We ran r²SCAN on substitutional Ti on Ru sites at the RuAl(110)/TiN(111) interface (N-terminated TiN) (one impurity atom per 1.64 nm², near-coincidence match of 13:21 surface cells, in-plane rotation 11.3°, misfit accommodated by straining TiN 1.7% and -1.2%) (remark: not checked against measurements; an idealized interface, with no sites tried inside the TiN; the host has moments that may be an artifact) and found that its solute energy on the TiN fracture surface minus that on a substitutional site in bulk RuAl is -3.39 eV.